{"formula": "zincblende boron monophosphide(110)", "case": "6.4-Å-thick slab", "xc": "GGA-PBE", "surface energy per unit area [J/m^2]": 1.9}
{"formula": "rhombohedral InGaPAs(11-20)", "sg": "R3m", "case": "6.2-Å-thick slab", "xc": "GGA-PBEsol", "remark": "doubtful: it includes the strain energy of another functional's geometry", "surface energy per unit area [J/m^2]": 0.7}
{"formula": "CaMn5S6", "sg": "C2/m", "case": "(100) surface, 16.6 Å film", "xc": "SevenNet-l3i5 (machine-learned potential)", "remark": "not the ground state", "surface energy per unit area [J/m^2]": 0.5}
{"formula": "Ba3Sr", "sg": "Fm-3m", "case": "(110) surface, 10.3 Å film", "xc": "PBE+D3(BJ)", "remark": "doubtful: it includes the strain energy of another functional's geometry", "surface energy per unit area [J/m^2]": 0.4}
{"formula": "trigonal Cd2SSe(11-20)", "sg": "P3m1", "case": "8.4-Å-thick slab", "xc": "GGA-PBE", "remark": "doubtful: it includes the strain energy of another functional's geometry", "surface energy per unit area [J/m^2]": 0.2}
{"formula": "orthorhombic CrNb2CN2(010)", "sg": "Imm2", "case": "6.5-Å-thick slab", "xc": "r²SCAN", "surface energy per unit area [J/m^2]": 1.4}
{"formula": "orthorhombic Ti2NiSn(100)", "sg": "Ama2", "case": "6.8-Å-thick slab", "xc": "GGA-PBE", "surface energy per unit area [J/m^2]": 1.3}
{"formula": "SnGeSiN4", "sg": "P21/m", "case": "(010) surface, 6.2 Å film", "xc": "LDA", "surface energy per unit area [J/m^2]": 2.1}